Calculated properties

According to PBE, the (001) surface of rutile VO2 (P42/mnm) (7.1 Å film) has a work function of 4.82 eV. Measurements on VO2 (P21/c) find a work function of 4.81 eV.
According to PBEsol, the LaAgSb2(100) surface (P4/nmm, #129) (film 8.8 angstroms in thickness) has a work function of 3.85 eV.
According to LDA, a (001) slab of clinocervantite (diantimony tetroxide) (film 11.7 angstroms in thickness) has a work function of 6.47 eV.
At the r2SCAN+rVV10 level, the TiNi2Al3(10-10) surface (P-3m1, #164) (film 9.7 angstroms in thickness) shows a work function of 4.20 eV.